Computed values

| formula | symmetry | system | method | remark | result |
|---|---|---|---|---|---|
| Cu3Mg3Ca | P63/m | (0001) face, 4.2 Å thick film | DFT-r2SCAN | - | ⟨dNN⟩ 2.582 Å; film thickness t from the outermost nuclear positions 3.434 Å; minimum interatomic distance 2.468 Å |
| PtZrS3Se | P3m1 | neutral zirconium on the platinum site, periodic cell with 24 atoms | HSE12s | - | calculated maximum gap around the Fermi energy 1.050 eV; calculated occupied-unoccupied gap 1.050 eV |
| AlTlPo2 | I4/mcm | (101) face, 8.1 Å thick film | DFT (LDA) | - | surface energy 0.51 J/m² |
| V6Cr2Mo3In | Immm | - | HSE12s | doubtful: it includes the strain energy of another functional's geometry | energy of mixing ΔE_mix (reference states: V6Cr5In and V6Mo5In, both in space group Immm) 31.52 meV/atom |
| IrLi2I6 | P-31m | - | r2SCAN+D3(BJ) | - | atomic volume 31.2 A^3/atom |
| ZrScS | P4/nmm | neutral scandium on the sulfur site, periodic cell with 24 atoms | TM | - | density of states within about 0.4 eV of the Fermi energy 0.830 states/eV per atom |
| CrNaF6 | Fm-3m | (001) face, 12.2 Å thick film | DFT-PBEsol | - | net spin moment 0.12 μB/atom |
| IrV2Te6 | C2/m | (010) face, 5.9 Å thick film | PBEsol+DMFT | - | largest persistent d-electron local moment in the paramagnet 0.452 μB; largest instantaneous d-shell magnetic moment 1.989 μB; effective mass enhancement 1.174 |